Within r2SCAN, ordered Hf0.25Ti0.75Se2 [C2/m, #12] is found to have an average distance from the Se site to its 3 nearest neighbors of 2.576 Å.